Computed values

With DFT (PBEsol), we obtain for a neutral vacancy on the Mo sublattice (site 2 of 3) in Mo<sub>3</sub>TiCN<sub>3</sub> (space group No. 156) (periodic cell with 32 atoms) a near-Fermi-level density of states (DOS, window half-width ≈ 0.4 eV) of 0.419 states/eV per atom.

With r2SCAN meta-GGA, we obtain for a neutral vacancy on the Ga sublattice in Ga<sub>4</sub>Ti<sub>2</sub>Zr (space group No. 139) (periodic cell with 28 atoms) a near-Fermi-level density of states (DOS, window half-width ≈ 0.4 eV) of 0.681 states/eV per atom.

Calculations on Hf substituting for Ti (site 1 of 3) in NbTi3Si4 (space group Pmmm) (under +1% of biaxial strain in the (001) plane (on the ordered crystal's own axes), 16.7% Hf) with DFT (PBE) yield a near-Fermi-level density of states (DOS, window half-width ≈ 0.4 eV) of 0.581 states/eV per atom.

Calculations on a neutral vacancy on the Te sublattice in tin ditelluride (SnTe<sub>2</sub>) (space group No. 141) (periodic cell with 24 atoms) with r2SCAN meta-GGA yield a near-Fermi-level density of states (DOS, window half-width ≈ 0.4 eV) of 0.371 states/eV per atom.